crystal & symmetry & method & compression modulus [GPa] \\
\hline
cubic ScIr$_{3}$B & Pm$\bar{3}$m, No. 221 & r²SCAN & 257 \\
hexagonal Ta$_{3}$S$_{4}$ & P6$_{3}$/m, No. 176 & r2SCAN+rVV10 & 108 \\
orthorhombic SrMg$_{2}$Ag & Cmcm, No. 63 & r²SCAN & 33 \\
tetragonal RbZn$_{4}$As$_{3}$ & P4/mmm, No. 123 & r²SCAN & 38 \\